First-principles data

With r²SCAN+rVV10, we obtain for the BaHfN2 (0 0 1) surface (P4/nmm) an ionisation energy I at the semilocal level of 2.14 eV and an electron affinity (semilocal DFT) of 0.52 eV.
Calculations on a neutral Ni vacancy in HfNi2Pt (Cmcm) (Ni-rich) with DFT (r2SCAN) yield an E_f of 1.45 eV.
Calculations on Cu(HSO4)2 (P2_1/c) with DFT (PBEsol) yield an elastic shear modulus of 15 GPa and a Young's modulus of elasticity of 39 GPa.
Calculations on the MnRhPdGa (1 2 -2) surface (P2_1/m) with DFT (r2SCAN) yield a surface formation energy of 1.58 J m-2.
Calculations on the ScCu2Al (1 1 1) surface (Fm-3m) with DFT (r2SCAN) yield a surface formation energy of 1.68 J m-2.
Calculations on Cu2Al3 (P-3m1) (elements: metals) with DFT (r2SCAN) yield a lowest antisite pair formation energy of 1.30 eV.
Calculations on the AcCu8In7O16 (2 4 -1) surface (C2/m) with DFT (r2SCAN) yield a surface formation energy of 0.73 J m-2.
Calculations on the Ra2As (01-13) surface (P-3m1) with r²SCAN+rVV10 yield an electron work function of 2.25 eV.
With DFT (r2SCAN), we obtain for Pt15RuS16 (I-4) a cell volume per atom of 17.2 A^3/atom.
Calculations on CsTa8Si2Te8 (P4/m) with r²SCAN+rVV10 yield a cell volume per atom of 27.0 A^3/atom.
With r²SCAN+U, we obtain for Y7TiGeW7O32 (P1) a cell volume per atom of 12.5 A^3/atom.
With hybrid DFT (HSE06), we obtain for Rh9(NH3)2(AsS)9 (P2_1) a calculated band-gap energy of 1.09 eV.
With DFT (r2SCAN), we obtain for B2 TiCo (Pm-3m) a mass density of 6.65 g/cm3, an energy relative to competing phases of -78 meV/atom, an atomisation energy per atom of 5.11 eV/atom and a density of states at the Fermi level of 0.58 per eV per atom.
With DFT (r2SCAN), we obtain for BeAl4B2O10 (Pc) (no spin) a mass density of 3.72 g/cm3 and an atomisation energy per atom of 6.50 eV/atom.
With DFT (r2SCAN), we obtain for Co2HfSi (Cmcm) a net magnetic moment μ of 0.00 μB/atom.
Calculations on GdSc15O24 (Pm) with DFT (r2SCAN) yield a mass density of 4.42 g/cm3, an energy relative to competing phases of 99 meV/atom and an atomisation energy per atom of 7.07 eV/atom.